DFT results

Calculations on a 2D slab of GeCr2SiSe6 with DFT (LDA) yield a calculated energy gap of 0.9 eV.
Calculations on BPC2(110) in P222_1 (t_film = 5.7 Å) with HSE06@PBE yield a calculated energy gap of 0.5 eV.